Simulation summary

In3AlSb4 in C2/m, (100) surface, 21.0 Å film by SCAN+rVV10 => E_vac − EF 4.6 eV
V2Mo3Cr4(10-10) surface in P-3m1, 14.5 Å thick by SCAN+rVV10 => E_vac − EF 4.2 eV
HfPd2Cu, (100) film, about 8 Å thick ({110} on the underlying tetragonal axes), with Au for the outermost Cu by vdW-DF3-opt2 => E_vac − EF 4.7 eV
CrTiSiN(11-20) surface in R3m, 8.7 Å thick by HSE06 hybrid DFT => E_vac − EF 3.3 eV